Computed values

- Rh2MnZr (space group Fm-3m), Rh_Zr[0] defect, 32-atom cell: DFT-r2SCAN mean outward NN displacement Δr around the defect -0.010 Å, largest displacement of a host atom 0.074 Å